Within r2SCAN shifted to the HSE06 gap, SnRb₂F₆ (P3̄m1) is found to have a lowest photon energy with direct absorption coefficient α_dir ≥ 1 μm⁻¹ of 8.12 eV, a calculated blueshift of the absorption onset from the bandgap of 0.19 eV, a lowest photon energy with direct absorption coefficient α_dir ≥ 10 μm⁻¹ of 8.54 eV, a direct optical absorption coefficient α at λ = 589 nm of 0.00 per μm and an ideal PCE at 0.5 μm absorber thickness (direct transitions only) of 0.0 %.
Within r2SCAN+rVV10 shifted to the HSE06 gap, Rb₅H₄Cl (Immm) is found to have a lowest photon energy with direct absorption coefficient α_dir ≥ 1 μm⁻¹ of 4.24 eV, a calculated blueshift of the absorption onset from the bandgap of 0.05 eV, a lowest photon energy with direct absorption coefficient α_dir ≥ 10 μm⁻¹ of 4.47 eV, a direct optical absorption coefficient α at λ = 589 nm of 0.00 per μm and an ideal PCE at 0.5 μm absorber thickness (direct transitions only) of 0.0 %.
SrAgF4 (I41/a) was studied in r2SCAN shifted to the HSE06 gap, where its lowest photon energy with direct absorption coefficient α_dir ≥ 1 μm⁻¹ equals 3.13 eV, its calculated blueshift of the absorption onset from the bandgap equals 0.13 eV, its lowest photon energy with direct absorption coefficient α_dir ≥ 10 μm⁻¹ equals 3.13 eV, its direct optical absorption coefficient α at λ = 589 nm equals 0.00 per μm and its ideal PCE at 0.5 μm absorber thickness (direct transitions only) equals 0.8 %.
CuMn2Br5 (Cm) was studied in r2SCAN+U+rVV10 shifted to the HSE06 gap, where its lowest photon energy with direct absorption coefficient α_dir ≥ 1 μm⁻¹ equals 3.98 eV, its calculated blueshift of the absorption onset from the bandgap equals 0.44 eV, its lowest photon energy with direct absorption coefficient α_dir ≥ 10 μm⁻¹ equals 4.14 eV, its direct optical absorption coefficient α at λ = 589 nm equals 0.00 per μm and its ideal PCE at 0.5 μm absorber thickness (direct transitions only) equals 0.1 %.
SrPO3F (P21/c) was studied in r2SCAN shifted to the HSE06 gap, where its lowest photon energy with direct absorption coefficient α_dir ≥ 1 μm⁻¹ equals 8.30 eV, its calculated blueshift of the absorption onset from the bandgap equals 0.86 eV, its lowest photon energy with direct absorption coefficient α_dir ≥ 10 μm⁻¹ equals 9.27 eV, its direct optical absorption coefficient α at λ = 589 nm equals 0.00 per μm and its ideal PCE at 0.5 μm absorber thickness (direct transitions only) equals 0.0 %.
KRb₂Cs₃I₆ (C2/m) was studied in r2SCAN shifted to the HSE06 gap + SOC, where its lowest photon energy with direct absorption coefficient α_dir ≥ 1 μm⁻¹ equals 4.70 eV, its calculated blueshift of the absorption onset from the bandgap equals 0.08 eV, its lowest photon energy with direct absorption coefficient α_dir ≥ 10 μm⁻¹ equals 5.28 eV, its direct optical absorption coefficient α at λ = 589 nm equals 0.00 per μm and its ideal PCE at 0.5 μm absorber thickness (direct transitions only) equals 0.0 %.
Within r2SCAN+U shifted to the HSE06 gap, CrNaP₂O₇ (P2₁/c) is found to have a lowest photon energy with direct absorption coefficient α_dir ≥ 1 μm⁻¹ of 5.32 eV, a calculated blueshift of the absorption onset from the bandgap of 0.14 eV, a lowest photon energy with direct absorption coefficient α_dir ≥ 10 μm⁻¹ of 6.23 eV, a direct optical absorption coefficient α at λ = 589 nm of 0.00 per μm and an ideal PCE at 0.5 μm absorber thickness (direct transitions only) of 0.0 %.
C₁₀H₁₄N₃O₈P (P1̄) was studied in r2SCAN+rVV10 shifted to the HSE06 gap, where its lowest photon energy with direct absorption coefficient α_dir ≥ 1 μm⁻¹ equals 3.02 eV, its calculated blueshift of the absorption onset from the bandgap equals 0.00 eV, its lowest photon energy with direct absorption coefficient α_dir ≥ 10 μm⁻¹ equals 3.06 eV, its direct optical absorption coefficient α at λ = 589 nm equals 0.00 per μm and its ideal PCE at 0.5 μm absorber thickness (direct transitions only) equals 4.3 %.
Within r2SCAN shifted to the HSE06 gap, BiF3 (Pnma) is found to have a lowest photon energy with direct absorption coefficient α_dir ≥ 1 μm⁻¹ of 6.28 eV, a calculated blueshift of the absorption onset from the bandgap of 0.11 eV, a lowest photon energy with direct absorption coefficient α_dir ≥ 10 μm⁻¹ of 6.29 eV, a direct optical absorption coefficient α at λ = 589 nm of 0.00 per μm and an ideal PCE at 0.5 μm absorber thickness (direct transitions only) of 0.0 %.
Within r2SCAN shifted to the HSE06 gap, FrClF4 (C2/c) is found to have a lowest photon energy with direct absorption coefficient α_dir ≥ 1 μm⁻¹ of 5.81 eV, a calculated blueshift of the absorption onset from the bandgap of 0.09 eV, a lowest photon energy with direct absorption coefficient α_dir ≥ 10 μm⁻¹ of 6.59 eV, a direct optical absorption coefficient α at λ = 589 nm of 0.00 per μm and an ideal PCE at 0.5 μm absorber thickness (direct transitions only) of 0.0 %.
Within r2SCAN shifted to the HSE06 gap, tetragonal KSbF₆ (P4₂/mcm) is found to have a lowest photon energy with direct absorption coefficient α_dir ≥ 1 μm⁻¹ of 8.03 eV, a calculated blueshift of the absorption onset from the bandgap of 0.32 eV, a lowest photon energy with direct absorption coefficient α_dir ≥ 10 μm⁻¹ of 8.46 eV, a direct optical absorption coefficient α at λ = 589 nm of 0.00 per μm and an ideal PCE at 0.5 μm absorber thickness (direct transitions only) of 0.0 %.
Within r2SCAN+rVV10 shifted to the HSE06 gap, NaScSnCl6 (P-31c) is found to have a lowest photon energy with direct absorption coefficient α_dir ≥ 1 μm⁻¹ of 3.83 eV, a calculated blueshift of the absorption onset from the bandgap of 0.30 eV, a lowest photon energy with direct absorption coefficient α_dir ≥ 10 μm⁻¹ of 4.09 eV, a direct optical absorption coefficient α at λ = 589 nm of 0.00 per μm and an ideal PCE at 0.5 μm absorber thickness (direct transitions only) of 0.2 %.
Y₂EuF₈ (Cm) was studied in r2SCAN shifted to the HSE06 gap, where its lowest photon energy with direct absorption coefficient α_dir ≥ 1 μm⁻¹ equals 4.30 eV, its calculated blueshift of the absorption onset from the bandgap equals 0.37 eV, its lowest photon energy with direct absorption coefficient α_dir ≥ 10 μm⁻¹ equals 11.39 eV, its direct optical absorption coefficient α at λ = 589 nm equals 0.00 per μm and its ideal PCE at 0.5 μm absorber thickness (direct transitions only) equals 0.0 %.
Within r2SCAN shifted to the HSE06 gap, Ti₃Gd₂Na₂O₁₀ (I4/mmm) is found to have a lowest photon energy with direct absorption coefficient α_dir ≥ 1 μm⁻¹ of 4.55 eV, a calculated blueshift of the absorption onset from the bandgap of 0.88 eV, a lowest photon energy with direct absorption coefficient α_dir ≥ 10 μm⁻¹ of 4.79 eV, a direct optical absorption coefficient α at λ = 589 nm of 0.00 per μm and an ideal PCE at 0.5 μm absorber thickness (direct transitions only) of 0.0 %.
Within r2SCAN+rVV10 shifted to the HSE06 gap, C₂H₈Cl₂N₄NiS₂ (Cc) is found to have a lowest photon energy with direct absorption coefficient α_dir ≥ 1 μm⁻¹ of 3.29 eV, a calculated blueshift of the absorption onset from the bandgap of 0.07 eV, a lowest photon energy with direct absorption coefficient α_dir ≥ 10 μm⁻¹ of 4.57 eV, a direct optical absorption coefficient α at λ = 589 nm of 0.00 per μm and an ideal PCE at 0.5 μm absorber thickness (direct transitions only) of 2.2 %.
La2O2(CN2) (P63/mmc) was studied in r2SCAN shifted to the HSE06 gap, where its lowest photon energy with direct absorption coefficient α_dir ≥ 1 μm⁻¹ equals 5.26 eV, its calculated blueshift of the absorption onset from the bandgap equals 0.22 eV, its lowest photon energy with direct absorption coefficient α_dir ≥ 10 μm⁻¹ equals 5.47 eV, its direct optical absorption coefficient α at λ = 589 nm equals 0.00 per μm and its ideal PCE at 0.5 μm absorber thickness (direct transitions only) equals 0.0 %.